amorphous In-Ga-O with In:Ga = 1:5, Ga atom (bonded to 4 O; 3.77 Å from the defect) at interstitial H (charge -1; as H on metal; nearest metals In at 1.8 Å, Ga at 2.5 Å, Ga at 2.7 Å, Ga at 2.9 Å and Ga at 3.0 Å) by LAK on r2SCAN geometries (remark: such values missed their lab check; a learned potential made the glass; usually not the lowest form at this charge) -> quadrupole coupling C_Q of ⁷¹Ga -15.5 MHz
H-terminated Si(100)-(2×1), one H per dimer atom, etch step (*Si)2(*SiH)SiF + HF(g) + H2O(g) → (*Si)2SiF2 + *SiH2 + H2O(g) (HF breaking the Si-Si dimer bond, with H2O as the proton's relay), 1.18 nm² cell by ωB97M-V//r2SCAN+rVV10 with a CCSD(T) cluster correction (remark: not checked against measurements) -> co-adsorption energy of both molecules before reaction (negative if bound) -0.81 eV
Ir(CH2CH)(C2H4)(acac) adsorbed on Ir(100), acac: acetylacetonate by rev-vdW-DF2 -> longest C-O bond length within the adsorbate 1.39 Å
In-Ga-Zn oxide (amorphous, 2:1:2 metal atomic ratio), H atom (neighbours In at 1.87 Å (which has 5 O), Zn at 1.93 Å (4 O); nearest O at 2.58 and 2.66 Å) at an O vacancy holding one H (charge -1; as H on metal; the missing O was bonded to 1 In, 1 Ga and 1 Zn; nearest metals Ga at 1.8 Å, Zn at 1.9 Å, Zn at 2.5 Å, In at 2.7 Å and Ga at 3.6 Å) by HSE06 on r2SCAN geometries (remark: such values missed their lab check, which had only other elements; a learned potential made the glass; it may ionize in a larger cell; metals trap two of the electrons, and in HSE06 such forms are almost never as stable as charge +1) -> quadrupole coupling C_Q of ²H 0.034 MHz, field-gradient asymmetry η 0.77
gaseous AlCl2(PH3), name: dichloro(phosphine)aluminium by binary-encounter-Bethe (BEB) theory on G0W0 levels//ωB97X-D3(BJ) (remark: not checked against measurements) -> electron energy at the peak of the ionization cross section 61 eV
Mo3Si [Pm-3n], nickel at the silicon position by optB86b-vdW on r2SCAN geometries (remark: not checked against measurements) -> solution energy (against bulk Ni and bulk Si) 1.05 eV
clean (2×2)-reconstructed InN(0001) with indium adatoms, reaction HCl(g) → Cl* + H* (dissociative adsorption; Cl goes to the In adatom and H to the In rest atom) at an adatom and the nearest rest atom (bare In and bare In), 1.30 nm² cell by r2SCAN+rVV10 (remark: not checked against measurements; the path was followed in a higher electronic state; the surface has already gained unpaired spins) -> adsorption energy before reaction (negative if bound) -0.14 eV
transition state of the gas-phase abstraction Ir(Me-amd)(CO)2 + Cl → Ir(CH3NC(CH2)NCH3)(CO)2 + HCl, doublet path; Me-amd: N,N'-dimethylacetamidinate by ωB97X-D3(BJ) -> magnitude of the imaginary frequency 1112 cm-1, total Hirshfeld charge on the first reactant's atoms 0.46 e, net spin population on the first reactant's atoms 1.02